Computed values

Task: estimate the vdW-DF3-opt1 result for Y6C3SeS2 [C2/m].
Answer: volume 18.9 Å³/atom